* rock-salt KBr [Fm-3m, No. 225]: PET-OMat-S+D3(BJ) (machine-learned potential) E_f -2.01 eV atom⁻¹; vs measured: formation enthalpy = -393.8 kJ/mol (single crystal, 298.15 K, solution calorimetry)
* Sc2Te3 (scandium telluride) [I41md, No. 109]: HSE computed VBM–CBM gap 2.39 eV
* MgZnC2N4 [R-3m, No. 166], superlattice with 2/2 periodicity: GGA-PBEsol directionally averaged hole effective mass (harmonic mean) 1.617 m0
* Ti-V compound TiV3 [P4/nmm, No. 129]: r²SCAN a-axis length 3.011 angstrom, lattice parameter c 12.58 angstrom, crystallographic density D_x 5.845 g cm⁻³, average nearest-neighbor distance 2.600 angstrom, average distance from Ti to its 13 nearest neighbors 2.890 angstrom